DFT results

With PBE+D3(BJ), we obtain for WSeS in P-6m2 (4 + 4 superlattice) a hole mass (harmonic mean over directions) of 0.797 m_e. Calculations on a 2D sheet of InSbTe3 (bilayer, 0° twist, Te over deeper-lying Te) with PBE+D3(BJ) (remark: doubtful) yield an electron affinity of 4.5 eV. Calculations on InGaO3 in R3c, #161 with revPBE (remark: doubtful: it includes the strain energy of another functional's geometry) yield a formation energy of -1.5 eV per atom. With DFT (PBEsol), we obtain for ZrTiSi2 in Pmc21 (4 + 4 superlattice) a formation energy of -0.9 eV per atom.